DFT results

## GaHgInTe4 (I-4)
GGA-PBEsol results
isotropic aggregate VP: 2.809 km/s
shear sound speed (polycrystalline): 1.555 km/s
Debye temperature (elastic): 161.6 K

## InLu2O6Sb (R3)
GGA-PBEsol results
isotropic aggregate VP: 4.953 km/s
shear sound speed (polycrystalline): 2.468 km/s
Debye temperature (elastic): 344.7 K

## Ga2Al3P4As (Cm)
GGA-PBEsol results
isotropic aggregate VP: 6.590 km/s
shear sound speed (polycrystalline): 3.743 km/s
Debye temperature (elastic): 450.6 K

## ordered Si0.5Ge0.5 (Fm-3m)
PET-OMAD-S (machine-learned potential) results
isotropic aggregate VP: 5.391 km/s
shear sound speed (polycrystalline): 2.838 km/s
Debye temperature (elastic): 365.6 K